crystal & space group & case & method & result \\
\hline
ZrNbO4F & P2221 & - & HSE06 & computed VBM–CBM gap 4.71 eV \\
SrNi4O8 & R-3m & (0001) surface & r2SCAN+U & E$_{vac}$ − E$_{VBM}$ 2.63 eV \\
tetragonal Cd$_{2}$GeS$_{4}$ & I-4, tetragonal & - & r2SCAN+rVV10 & average volume per atom 23.3 Å³/atom \\
Sc3SnB & Pm-3m & (310) surface & r2SCAN & surface energy 1.69 J/m2 \\